Calculated properties

Q: What does WC give for tetragonal Hg2SnGeAs4 [I-42m] (remark: doubtful: it includes the strain energy of another functional's geometry)?
A: The formation enthalpy is 0.05 eV atom⁻¹.

Task: estimate the LDA result for Zr3Ag2AuAl3 [P-62m].
Answer: formation enthalpy -0.40 eV atom⁻¹

Task: estimate the SevenNet-l3i5+D3(BJ) (machine-learned potential) result for tetragonal Sr4ZnS5 [I4/mmm].
Answer: formation enthalpy -1.88 eV atom⁻¹

Q: What does r2SCAN give for tetragonal Sc8CuRuRh2 [I4/mmm]?
A: The formation enthalpy is -0.50 eV atom⁻¹.